Formula, Space group, Theory, Volume per atom [Å^3/atom]
As1 Sc1 Se1, #129, r²SCAN, 20